formula & symmetry & case & functional & remark & lattice thermal conductivity within one 100 nm grain (a) [W/(m K)] & lattice thermal conductivity within one 100 nm grain (b) [W/(m K)] & lattice thermal conductivity within one 100 nm grain (c) [W/(m K)] \\
\hline
monoclinic barium indium arsenide BaIn$_{2}$As$_{2}$ & P2/m, no. 10 & at a temperature of 300 K & r2SCAN+rVV10 & - & 1.6 & 2.4 & 1.4 \\
PdGeS3 & C2/m & at 300 K & r2SCAN+rVV10 & - & 0.90 & 26 & 1.2 \\
tau7-Fe$_{2}$Al$_{3}$Si$_{3}$ & - & at a temperature of 600 K & DFT-r2SCAN & metallic, and in good metals electrons carry most of the heat; the lattice part leaves out scattering by electrons, so may be too high & 1.4 & 1.5 & 1.6 \\
tetragonal silver zinc aluminum telluride AgZn$_{2}$AlTe$_{4}$ & I$\bar{4}$2m, no. 121 & at a temperature of 300 K & r2SCAN+rVV10 & - & 2.3 & 2.3 & 1.9 \\
tetragonal magnesium zinc iron oxide Mg$_{30}$ZnFeO$_{32}$ & P4/mmm, no. 123 & at a temperature of 300 K & r2SCAN+U & - & 11 & 11 & 12 \\
RhTeCl & C2/m & at 600 K & r2SCAN+rVV10 & - & 1.1 & 6.0 & 3.5 \\
Tl2CdGeTe4 & I-42m & at 300 K & r2SCAN+rVV10 & - & 0.22 & 0.22 & 0.54 \\
monoclinic Ba$_{5}$TeS$_{4}$ & C2/m, no. 12 & at a temperature of 600 K & r2SCAN+rVV10 & - & 1.1 & 1.2 & 1.1 \\
monoclinic Ge$_{2}$SbS$_{3}$ & P2$_{1}$/m, no. 11 & at a temperature of 300 K & r2SCAN+rVV10 & metallic, and in good metals electrons carry most of the heat; the lattice part leaves out scattering by electrons, so may be too high & 0.50 & 4.3 & 0.61 \\
orthorhombic strontium vanadium nitride Sr$_{3}$VN$_{3}$ & Cmcm, no. 63 & at a temperature of 600 K & DFT-r2SCAN & - & 1.4 & 1.4 & 1.6 \\
hexagonal strontium metaantimonate & P6$_{3}$/mcm, no. 193 & at a temperature of 600 K & DFT-r2SCAN & - & 4.9 & 4.9 & 2.1 \\
monoclinic manganese vanadium selenide Mn$_{2}$VSe$_{6}$ & C2/m, no. 12 & at a temperature of 300 K & r2SCAN+rVV10 & metallic, and in good metals electrons carry most of the heat; the lattice part leaves out scattering by electrons, so may be too high & 2.1 & 6.1 & 1.8 \\